Formula  Symmetry  System  Functional  Remark  Result
beta-Ga2O3  C2/m  Li on Ga's site next to a vacancy of O, charge +2, spin 1, on the Ga site with 4 O at a mean 1.84 Å and the O site with 3 Ga at a mean 1.91 Å, about Cs symmetry, nucleus: Ga with 4 O at 1.82 to 1.86 Å, 3.3 Å from the atom with the most spin  DFT-HSE06  -  quadrupole coupling eQVzz/h of ⁶⁹Ga -19.8 MHz; field-gradient asymmetry η 0.64; net spin on the atom (in its Voronoi cell) -0.004 electrons; net s spin on the atom (in its PAW sphere) -0.002 electrons; net p spin on the atom (in its PAW sphere) -0.004 electrons; net d spin on the atom (in its PAW sphere) 0.002 electrons
monoclinic zirconia  P2₁/c  magnesium-nitrogen pair (Mg_Zr–N_O), charge +2, spin 1/2, on the O site with 3 Zr at a mean 2.09 Å, about C1 symmetry, nucleus: Zr with 6 O at 2.00 to 2.30 Å and 1 N at 2.63 Å, 2.63 Å from the atom with the most spin  r²SCAN on HSE06 geometries  the isotropic part lacks core polarization; in a test radical the isotropic part was over 25% off the all-electron value  axial ⁹¹Zr hyperfine coupling b (A∥ = a + 2b) -2.88 MHz
Ni substituting for Al at the Σ3 (112)[1-10] symmetric tilt grain boundary in L12 Al3Sc  -  1.22 solute atoms per nm²  LAK + Landauer transport  the same calculation in r2SCAN missed its lab check on pure metals' clean boundaries; may not be converged  specific resistance added to the clean boundary's 0.32 fΩ m²; specific resistance 2.10 fΩ m²; mean electron reflection probability 54.0 %; Landauer conductance per area 0.2577 ×10¹⁵ S/m²
BN  F-43m  C on N's site next to a vacancy of N, charge -1, spin 1/2, about Cs symmetry  DFT-HSE06  -  net spin on all the B atoms 0.85 electrons; net spin on all the C atoms 0.00 electrons; net spin on all the N atoms 0.15 electrons
indium phosphide  F4̄3m  substitutional Ga on the P site at the In-core 30° Shockley partial, Burgers vector 1/6⟨112⟩, line along ⟨110⟩, glide plane (111), core structure: glide set, with its core atoms paired along the line, one defect per 16.7 Å of line  DFT-r2SCAN  -  distance from Ga to its nearest atom (in the bulk, charge -1) 2.56 Å; Löwdin charge of Ga (in the bulk, charge -1) -0.45 e; Hirshfeld moment of Ga (in the bulk, charge -1) 0.24 μB
the reaction Ir(hfac)(CO)2(g) + 9/2 CH3CH2OH(g) → Ir(s) + 9/2 CH3CHO(g) + 3/2 C2H2(g) + 4 CO(g) + 1/2 H2(g) + 6 HF(g)  -  hfac: hexafluoroacetylacetonate  optB88-vdW//rev-vdW-DF2  this method missed its lab check, putting depositions too far uphill  electronic reaction energy 7.34 eV; reaction free energy with each gas at 1 bar (200 °C) -1.94 eV; reaction free energy with each gas at 1 bar (300 °C) -3.63 eV; reaction free energy with each gas at 1 bar (400 °C) -5.33 eV
α-quartz germanium dioxide  -  vacant oxygen site (Va_O), net spin 1 μB at charge +1 and 0 μB at charge 0, in a metastable form at charge +1  DFT-r2SCAN  one charge is never the lowest (negative U); from an extrapolated curve; such barriers missed their lab check, and real ones can be far lower  Marcus capture barrier (electron capture at charge +1) 1.28 eV; classical capture barrier from the configuration-coordinate curves (hole capture at charge 0) 0.08 eV; Marcus capture barrier (hole capture at charge 0) 0.13 eV
Nb diffusing through the bulk of bcc Mo  -  -  DFT-PBEsol  the same calculation in r2SCAN missed its lab check  energy of the substitutional Nb above the most stable state of Nb there 0.00 eV; energy of the pair of substitutional Nb and a vacancy on Mo sites above the most stable state of Nb there 2.96 eV
(0001) surface of β-Si₃N₄ bearing 6.0 NH₂ and 6.0 NH per square nanometer  -  band of the torsion of CH3 bonded to C (mixed with the rock of CH3 bonded to C; skeletal bend at Ru bonded to six C and N; one mode per cell) at the reacting site after the step Ru(dmbd)(CO)3 → Ru(dmbd)(CO)2* + CO (dmbd = 2,3-dimethylbutadiene), 1.5 nm² cell  DFT-PBEsol  such values missed their lab check in r2SCAN+rVV10; the product may have lower forms  harmonic wavenumber 307 cm-1
isolated Bi adatom on the bare GaN(101̄0) surface  -  -  r²SCAN+rVV10  this method missed its lab check on barriers; the search for paths was incomplete; a saddle lies slightly off the traced path; assumes that the spin changes freely along the path  hopping diffusion barrier in the easiest direction 0.806 eV; hopping diffusion barrier in the second easiest direction 1.379 eV
clean TiN(100)  -  C atom (bonded to H and 2 C; one of 3 alike) of intact adsorbed MgCp2, coverage 0.86 per nm²  RPBE ΔSCF on r²SCAN+rVV10 geometries  not checked against measurements; partly dissociated, with a bond stretched by over 18%  core-level C 1s binding-energy shift (relative to C bonded to H, 2 C and Mg in gaseous MgCp2, after adding the adsorbate-free surface's work function) -2.56 eV
Si(100)-(2×1), with one H on each dimer atom  -  band of the Si-N stretch of N bonded to two C and Si (mixed with the N-C stretch of CH3 bonded to N; N-C stretch of CH2 bonded to C and N; one mode per cell) at the reacting site after the step Si-H* + Hf(NEtMe)4 → Si-NEtMe* + HfH(NEtMe)3, 1.2 nm² cell  r²SCAN+rVV10  the product may have lower forms  harmonic wavenumber 686 cm-1; harmonic wavenumber with D in place of H 623 cm-1
AlTa₂C  P6₃/mmc  tin in an interstitial position (Snᵢ)  optB86b-vdW on r²SCAN geometries  not checked against measurements; it pushes an atom of Al off its site  solution energy (against bulk Sn) 2.69 eV
wurtzite aluminum nitride  -  calcium-magnesium pair (Ca_Al–Mg_Al), charge +1, spin 3/2, about Cs symmetry, nucleus: Al with 4 N at 1.85 to 1.95 Å, 4.08 Å from the atom with the most spin, mean of 2 alike  PBEsol on HSE06 geometries  a state with opposed spins is lower; the ground state is unsure; the isotropic part lacks core polarization  isotropic ²⁷Al hyperfine coupling a -5.34 MHz; axial ²⁷Al hyperfine coupling b (A∥ = a + 2b) 0.20 MHz
Sr interstitial in a-Ta₂O₅  -  charge +2, mean over cells' lowest sites  DFT-r2SCAN  this method missed its lab check; a learned potential made the glass  distance from Sr to its nearest atom 2.45 Å
amorphous In-Ga-O with In:Ga = 3:1  -  O atom (bonded to 3 In and 1 Ga at 2.02 to 2.36 Å), defect-free, quenched sample 8  r²SCAN with semicore states  such values missed their lab check; a learned potential made the glass  quadrupole coupling C_Q of ¹⁷O 2.01 MHz
gaseous Y(iPr)Cl2⁻  -  doublet, anion of: dichloro(isopropyl)yttrium  ωB97X-D3(BJ)  -  zero-point energy 2.522 eV
hexagonal lanthanum oxide  -  substitutional tin on the lanthanum site (Sn_La), charge -2, spin 1/2, about C1 symmetry, nucleus: O with 5 La at 2.40 to 2.83 Å, 3.41 Å from the atom with the most spin  r²SCAN on HSE06 geometries  this charge is never the stable one; in a test radical the isotropic part was over 25% off the all-electron value  isotropic ¹⁷O hyperfine coupling a -8.95 MHz; axial ¹⁷O hyperfine coupling b (A∥ = a + 2b) -2.33 MHz
extra Mo atom in low-density amorphous SiO₂  -  charge 0, mean over cells  DD-PBE0 on r²SCAN geometries  not checked against measurements; the glass is a bond-switching model; an electronic state is unsure  barrier to migrate 10 Å from its lowest site 2.23 eV
a-In–Ga–Zn–O with cation ratio In:Ga:Zn = 3:2:1  -  O atom (neighbours Ga at 1.88 Å (which has 4 O), Zn at 1.97 Å (4 O), In at 2.05 Å (5 O); 2.72 Å from the defect) at an O vacancy (charge 0; the missing O was bonded to 1 In and 2 Ga; nearest metals Ga at 1.5 Å, In at 1.9 Å, Ga at 2.2 Å, Ga at 3.4 Å and Ga at 3.5 Å), 1 eV broadening, energy scale calibrated to ZnO's measured peak  LAK with a full core hole on r²SCAN geometries  not checked against measurements; a learned potential made the glass  peak cross-section of the O K-edge absorption (the only peak) 1.10 Mb
rock salt AlN with P on 2.08% of the anion sites  -  stress-free, Al48PN47 cell  DFT-PBEsol  not checked against measurements  lattice constant a 4.072 Å
bare tungsten (110) substrate  -  band of the antisymmetric C-H stretch of CH3 bonded to C (the higher in wavenumber of 2 such; 2 modes per cell) at the reacting site after the step Ru(dmbd)(CO)3 → Ru(dmbd)(CO)2* + CO* (dmbd = 2,3-dimethylbutadiene), 1.1 nm² cell  DFT-PBEsol  not checked against measurements; the product may have lower forms  infrared intensity (per cell, field normal to the surface) 2.1 km/mol
first transition state in the wet etching of SiGe by F⁻(aq), modeled as Si-Ge bond breaking in the Si(OH)₂F-GeH₃ cluster  -  3 further explicit waters, etchant at 1 mol/L, associative path; at this point: Si-F forms  B3LYP-D4/C-PCM  -  Si-Ge distance (bond to the leaving group) 2.375 Å; magnitude of the imaginary frequency 98 cm-1; Si-F distance (forming bond) 2.393 Å; angle between the forming bond and the bond to the leaving group 75 degrees
Ga7AlAs8  F-43m  P on Al's site, an ordered alloy, with the pure elements as reservoirs  DFT-HSE06  not checked against measurements  formation energy with Fermi level in mid gap 3.07 eV; most stable charge with Fermi level in mid gap 1 e; formation energy with Fermi level at valence band top (charge +2) 1.59 eV; formation energy with Fermi level at valence band top (charge +1) 2.33 eV; formation energy with Fermi level at valence band top (charge 0) 3.39 eV